Simulation summary

ZrTiSi2(100) surface [Pmn21, no. 31], 5.6 Å film by DFT (LDA) → vacuum work function 4.13 eV